Computed values

* TiFe₂Si [Fm3̄m, cubic], on the lattice of TiFe2Ge: PBEsol magnetic moment 0.00 μB/atom
* VGaO3 [R3c]: HSE06 magnetic moment 0.40 μB/atom
* FeF₂ [I4/mmm, tetragonal]: TM magnetic moment 0.00 μB/atom [expt.: FeF2 (amorphous): saturation moment per atom = 1.3 μB (film, approximate; saturated at high field, below 21 K, magnetization)]
* RhCo₂Ni [Pmm2, orthorhombic], +1.5% biaxial strain in the (001) plane: PBEsol magnetic moment 1.21 μB/atom
* Co₅AlCu [I4mm, tetragonal]: AM05 magnetic moment 0.92 μB/atom
* TiMoS₂Te₂ [P6̄m2, hexagonal]: r2SCAN+rVV10 magnetic moment 0.03 μB/atom
* CsRb2MnO4 [I-42m], at 1.5 GPa: r2SCAN magnetic moment 0.25 μB/atom
* Rh3Co13 [Cmm2]: BEEF-vdW magnetic moment 1.44 μB/atom
* FeRh₆Pd [Pmm2, orthorhombic]: optB88-vdW (remark: not the ground state) magnetic moment 0.44 μB/atom
* CrAg₅ [Cmmm, orthorhombic], spins parallel: MS-B86bl magnetic moment 0.74 μB/atom
* Cr₃Pd₇ [C2/m, monoclinic], spins alternating (010) planes: r2SCAN magnetic moment 0.00 μB/atom
* MoSn2S4Se2 [C2/m], -2% biaxial strain in the (001) plane: rev-vdW-DF2 magnetic moment 0.10 μB/atom